First-principles data

Within ωB97X-D3(BJ), the transition state of the gas-phase abstraction Pt(acac)2 + CH3 → Pt(CH3C(O)CHC(CH2)O)(acac) + CH4 (doublet path; acac: acetylacetonate) is found to have a r_C–H (breaking bond) of 1.29 Å, a MBO(C–H) for the breaking bond of 0.56, a d(C–H) of the forming bond of 1.40 Å and a Mayer bond order between the bond-forming C and H atoms of 0.49. the homogeneous gas-phase step Ta(N(CH₃)₂)5 + H ⟶ H₂ + Ta(CH₃NCH₂)(N(CH₃)₂)4 was studied in ωB97X-D3(BJ), where its bond length r(C–H) (reactant 1, reacting bond) equals 1.11 Å, its MBO(C–H) for the reacting bond in the first reactant equals 0.95, its Hirshfeld charge of Ta in the first reactant equals 0.73 e and its Hirshfeld charge q(C) at the first reactant's reaction site equals -0.07 e. Within ωB97X-D3(BJ), the reactant complex of the gas-phase abstraction Cu(P(CH3)3)Cp + O → Cu(P(CH2)(CH3)2)Cp + OH (triplet state) is found to have a r(C–H) of the scissile bond of 1.10 Å, a Mayer bond index of the C-H bond that the reaction cleaves of 0.93, an O-H internuclear distance for the bond formed in going from reactants to products of 2.71 Å and a Mayer bond order of the O–H bond formed in the reaction of 0.00. the pre-abstraction complex for Al(C₂H₅)₃ + CF₃ → Al(CH₃CH)(C₂H₅)₂ + CHF₃ (gas phase) (spin multiplicity 2) was studied in ωB97X-D3(BJ), where its r(C–H) of the scissile bond equals 1.10 Å, its Mayer bond index of the C-H bond that the reaction cleaves equals 0.91, its C-H internuclear distance for the bond formed in going from reactants to products equals 3.05 Å and its Mayer bond order of the C–H bond formed in the reaction equals 0.00.